Computed values

Task: estimate the r2SCAN+rVV10 result for HfTiBC (Pc) (2/2 superlattice) (remark: doubtful: it includes the strain energy of another functional's geometry).
Answer: heat of formation -0.65 eV per atom

Task: estimate the PET-OMAD-S (machine-learned potential) result for ordered HgS₀.₅Se₀.₅ (P3m1).
Answer: heat of formation -0.19 eV per atom